Computed values

GaAl4As3Sb2 (R3m) was studied in DFT (PBE) (remark: without LO-TO splitting), where its highest phonon wavenumber at q = 0 (without LO–TO splitting) equals 359 cm-1.

CoPd2Ni (Pmmm) was studied in PET-OMat-S (machine-learned potential) (remark: without LO-TO splitting), where its highest phonon wavenumber at q = 0 (without LO–TO splitting) equals 227 cm-1.